Calculated properties

Hf3Zr3VBi2 [P31m, trigonal], neutral Zr_Bi defect, 27-atom simulation cell; r2SCAN; avg. 1NN radial relaxation around the defect (+ outward, − inward) -0.041 Å; largest displacement of a host atom 0.198 Å
MgYPd, (001) thin film, thickness ≈ 13 Å, indices referred to the ordered cell, Lu substituted for the outermost Y; PBEsol; workfunction 3.30 eV
InSbTe3 [Pnma, orthorhombic], isolated sheet, N = 2 layers; rVV10; EA 4.65 eV
MgVRu2 [P4/mmm, tetragonal]; PBEsol; Debye temperature from elastic constants 442.4 K
Cd4Hg3S6Se [R3m], neutral Se-on-S antisite (site 1 of 6), 42-atom cell; r2SCAN; avg. 1NN radial relaxation around the defect (+ outward, − inward) 0.085 Å; largest displacement of a host atom 0.095 Å
AgZn2GaO4 [I-42m], Co substituting for Ag, 1 in 4; optB88-vdW (remark: doubtful: the moment doesn't fit the electron count, so bands are partly filled on this k-mesh); computed energy gap between occupied and unoccupied states 0.000 eV
TiCoNi4Al4 [P1, triclinic], neutral Ti_Al defect (next to 2 Co and 6 Ni), supercell size: 30 atoms, reference: pure elements; PET-OMat-S (machine-learned potential); E_form 0.35 eV
Zr4N3 [P-1, triclinic], Mo_Zr defect (5-fold site), 1 out of 16; WC (remark: doubtful: it includes the strain energy of another functional's geometry); ΔE_sub 2.99 eV
Ag2ZnGeS4 [Pmn21, orthorhombic], (010) facet, t_film = 13.9 Å; HSE06; computed electronic band gap 2.14 eV [experimental value: bulk Ag2ZnGeS4 (tetragonal, I-42m): band gap = 2.5 eV]
La2Zr2O5Te2 [I4/mmm, tetragonal], (101) facet, t_film = 8.1 Å; r2SCAN+D3(BJ)-ATM; surface energy per unit area 0.86 J m-2
AgInBi [F-43m, cubic], (110) facet, t_film = 9.6 Å; HSE06 (remark: doubtful: it includes the strain energy of another functional's geometry); surface energy per unit area 0.40 J m-2
LiSr2RuO6 [Fm-3m, cubic], neutral Li_Ru defect, supercell size: 40 atoms, reference: pure elements; OFR2 (remark: doubtful: it includes the strain energy of another functional's geometry); E_form 7.53 eV
MnFe7 [Cmmm], (100) surface, 6.9 Å film; PBEsol (remark: doubtful); magnetization M 2.39 μ_B/atom
Sb2H8IBr [P4mm]; HSE06+D3; computed electronic band gap 3.96 eV
Hf5In3 [Cmmm, orthorhombic], neutral V_Hf defect (site 2 of 3), 32-atom simulation cell; r2SCAN; avg. 1NN radial relaxation around the defect (+ outward, − inward) -0.037 Å; largest displacement of a host atom 0.108 Å
Sr2CaZn3Sn4 [P-4m2, tetragonal], neutral V_Sr defect, supercell size: 30 atoms, reference: pure elements; PBEsol; E_form 3.03 eV